Simulation summary

Calculations on Zr3Ti3In2C2 in Pmmm with LAK (remark: doubtful: it includes the strain energy of another functional's geometry) yield an E_form of -0.6 eV atom⁻¹.
With SCAN, we obtain for Cs2TlBiCl6 in Fm-3m (remark: doubtful: it includes the strain energy of another functional's geometry) an E_form of -1.6 eV atom⁻¹.
With revTPSS, we obtain for TlSe-type TlInS2 (remark: doubtful: it includes the strain energy of another functional's geometry) an E_form of -0.5 eV atom⁻¹.
Calculations on SbNbTe4 in P-6m2 with optB88-vdW (remark: doubtful: it includes the strain energy of another functional's geometry) yield an E_form of -0.1 eV atom⁻¹.
With r2SCAN, we obtain for an atomically thin sheet of AsTeCl an E_form of -0.3 eV atom⁻¹.
With MACE-MPA-0 (machine-learned potential), we obtain for Sc2Al5BN8 in P3m1 an E_form of -1.3 eV atom⁻¹.
Calculations on tetragonal SrTiO3 with PBE yield an E_form of -3.1 eV atom⁻¹. As measured, SrTiO3 (Pm-3m) has a formation enthalpy of -1672.4 kJ/mol, or -3.4666 eV/atom (298 K).
Calculations on PbZnH4 in P4/mmm with PBE yield an E_form of 0.5 eV atom⁻¹.